First-principles data

formula  case  theory  result
baddeleyite-type TaNO  (010) slab, 10.1 Å thick film  GGA-PBEsol  average nearest-neighbor distance 1.983 angstrom; slab thickness between the outermost nuclei 9.009 angstrom; minimum interatomic distance 1.889 angstrom
Mo3WS8  freestanding sheet  GGA-PBEsol  average nearest-neighbor distance 2.392 angstrom; thickness between the outermost atoms 3.123 angstrom; a 6.284 angstrom; mean Mo–neighbor distance (6 nearest neighbors) 2.393 angstrom; mean W–neighbor distance (6 nearest neighbors) 2.394 angstrom